Computed values

When Zn3Pb3Se5Te (P3m1) is calculated with r2SCAN, the density is 6.052 g cm⁻³, the average nearest-neighbor distance is 2.638 angstrom, the lattice parameter a is 4.114 angstrom, the lattice parameter c is 25.09 angstrom and the mean Pb-site bond distance (CN = 4) is 3.022 angstrom.
When Cu2Ga2Se2TeS (C2) is calculated with PBE0+SOC, the theoretical band gap is 2.07 eV.
When ordered CuAlSe1.5S0.5 (Pm) is calculated with DD-r2SCANH, the theoretical band gap is 4.27 eV.
We ran HSE06 on NbRu4Zn2Ge (P4/mmm) and found that its theoretical band gap is 0.00 eV.
We ran PET-OMAD-S (machine-learned potential) on TiIrCu (Cmcm) (under 5 GPa) and found that its volume per atom is 13.4 Å³/atom.
When selenium disulfide (P1) is calculated with r2SCAN+D3(BJ) (remark: without LO-TO splitting), the highest phonon wavenumber at q = 0 (without LO–TO splitting) is 464 1/cm.
When La6AsPSe4 (C2/m) is calculated with HSE06, the DOS within ~0.4 eV of E_F is 0.380 states/eV per atom.
When vanadium dioxide (P63mc) is calculated with BEEF-vdW, the formation energy is -2.21 eV atom⁻¹. Experimentally, V2O4 (α, P21/c) has a formation enthalpy of -341.1 kcal/mol (298 K).
When LaPtAl3 (I4mm) is calculated with sX-LDA, the theoretical band gap is 0.00 eV.
We ran MACE-MPA-0 (machine-learned potential) on Nb2Mn3Si (R-3m) and found that its volume per atom is 13.5 Å³/atom.
When ordered MgPb2S2.5Se0.5 (Pmm2) is calculated with r2SCAN, the theoretical smallest direct gap is 1.279 eV.
When LuZnNO (P4/mmm) is calculated with HSE06, the theoretical smallest direct gap is 1.315 eV.
We ran r2SCAN on NaAlAsH (P63mc) (under 6 GPa) (remark: without LO-TO splitting) and found that its highest phonon wavenumber at q = 0 (without LO–TO splitting) is 1779 1/cm.
We ran HSEsol on La2IrNi (R3m) and found that its theoretical band gap is 0.00 eV.
When Au2Mg3 (R-3m) (at the lattice parameters of Au2Ag3) is calculated with PBEsol (remark: without LO-TO splitting), the highest phonon wavenumber at q = 0 (without LO–TO splitting) is 275 1/cm.
We ran PBEsol on K2InH5 (P4/mmm) and found that its Θ_D (elastic) is 266.5 K.